{"formula": "gallium phosphide (GaP)", "case": "silicon substituting for gallium neighboring silicon substituting for gallium, charge +1, spin 1/2, about C2v symmetry, nucleus: P with 2 Si at 2.30 to 2.31 Å and 2 Ga at 2.42 Å, 2.3 Å from the atom with the most spin", "xc": "r2SCAN on HSE06 geometries", "remark": "the isotropic part lacks core polarization", "isotropic ³¹P hyperfine coupling a [MHz]": 699, "axial ³¹P hyperfine coupling b (A∥ = a + 2b) [MHz]": -22.5}